Rb2KZnCl5 [I4/mcm]
functional: r2SCAN+rVV10
energy offset between the first and second valence bands: 0.00 eV

tetragonal CsHgBr2 [#121]
functional: r2SCAN+rVV10
energy offset between the first and second valence bands: 1.19 eV

trigonal CsGaSbH [#156]
functional: r2SCAN+rVV10
energy offset between the first and second valence bands: 0.00 eV

post-aragonite strontium carbonate
functional: r2SCAN
energy offset between the first and second valence bands: 0.00 eV

orthorhombic Tl2GaBr3 [#71]
functional: r2SCAN+rVV10
energy offset between the first and second valence bands: 0.79 eV

monoclinic KNa2Ag2Br5 [#12]
functional: r2SCAN+rVV10
energy offset between the first and second valence bands: 0.00 eV

alphaII-oxovanadium(V) phosphate
functional: r2SCAN+rVV10
energy offset between the first and second valence bands: 0.00 eV

MgV2Co3Sb3 [Cc]
functional: r2SCAN
energy offset between the first and second valence bands: 0.00 eV

orthorhombic Na2Ga2GeS6 [#43]
functional: r2SCAN
energy offset between the first and second valence bands: 0.02 eV

rhombohedral InAlO3 [#148]
functional: r2SCAN
energy offset between the first and second valence bands: 0.01 eV

KTiHF6 [P1]
functional: r2SCAN
energy offset between the first and second valence bands: 0.25 eV

monoclinic KNO [#12]
functional: r2SCAN
energy offset between the first and second valence bands: 0.28 eV

Li2CaSiS4 [I-42m]
functional: r2SCAN
energy offset between the first and second valence bands: 0.36 eV

monoclinic NbSbO4 [#8]
functional: r2SCAN
energy offset between the first and second valence bands: 0.74 eV

orthorhombic Ca2InAlO5 [#36]
functional: r2SCAN
energy offset between the first and second valence bands: 0.07 eV

LiAl(SO4)2 [C2/m]
functional: r2SCAN
energy offset between the first and second valence bands: 0.35 eV

RbLiBrCl [Cmcm]
functional: r2SCAN+rVV10
energy offset between the first and second valence bands: 0.21 eV

orthorhombic Ca2CeS4 [#55]
functional: r2SCAN
energy offset between the first and second valence bands: 0.00 eV

rhombohedral RbNaAt2 [#166]
functional: r2SCAN+rVV10
energy offset between the first and second valence bands: 0.00 eV

monoclinic RaSrSiS4 [#11]
functional: r2SCAN+rVV10
energy offset between the first and second valence bands: 0.00 eV

monoclinic BaAl4O7 [#15]
functional: r2SCAN
energy offset between the first and second valence bands: 0.71 eV

tetragonal Rb2PtBr2F4 [#139]
functional: r2SCAN
energy offset between the first and second valence bands: 0.00 eV

monoclinic BaF4 [#11]
functional: r2SCAN
energy offset between the first and second valence bands: 0.00 eV

hexagonal Rb2K3AgP2 [#194]
functional: r2SCAN+rVV10
energy offset between the first and second valence bands: 0.00 eV